Simulation summary

r2SCAN molecular dynamics gives the recoil ejection of Ga from the surface of bare (110)-oriented GaAs surface (θ = 25° from the outward normal, φ random over open azimuths, Ga with 3 Ga-As surface bonds sitting 0.66 Å beneath the highest atom, ER = 6.752 eV, 1.35 nm² cell, T = 0 K, one trajectory) a greatest force pulling the Ga back of 2.37 eV/Å, a rise of the Ga at the greatest force of 0.93 Å, an angle of its flight from the normal (as the Ga comes clear) of 33 degrees, a kinetic energy of its lateral motion (as the Ga comes clear) of 0.33 eV, a kinetic energy of the slab (as the Ga comes clear) of 0.41 eV and a largest displacement in the slab (as the Ga comes clear) of 0.69 Å.